{"compound": "S1 Se1 Ti1", "system": "Br at the Se position in a sheet, doped with 25% bromine", "method": "DFT-LDA", "density of states within about 0.4 eV of the Fermi energy [states/eV per atom]": 0.418}
{"compound": "TaW2Mo2N5", "space_group": "P-6m2", "system": "neutral N vacancy (next to 6 W), 40-atom cell", "method": "DFT (r2SCAN)", "density of states within about 0.4 eV of the Fermi energy [states/eV per atom]": 0.420}